First-principles data

| crystal | symmetry | system | functional | remark | density of states within about 0.4 eV of the Fermi level [states/eV per atom] |
|---|---|---|---|---|---|
| Zr<sub>2</sub>Nb<sub>2</sub>Pd | I4/mmm, no. 139 | neutral palladium vacancy, 25-atom cell | GGA-PBEsol | - | 0.972 |
| MgAg<sub>2</sub>AsS<sub>4</sub> | I-4, no. 82 | neutral magnesium vacancy, 32-atom cell | GGA-PBEsol | - | 0.279 |
| TiMo<sub>3</sub>Si<sub>2</sub>C<sub>6</sub> | P3m1, no. 156 | boron substituting for carbon (site 5 of 6), 1 in 24 | DFT-LDA | doubtful: the cells may differ in a second way, such as a distortion that only some of them made, so their differences needn't come from the stated change | 0.422 |
| MoPt<sub>2</sub>Si<sub>3</sub> | Pmc2<sub>1</sub>, no. 26 | - | HSE06 hybrid DFT | - | 0.158 |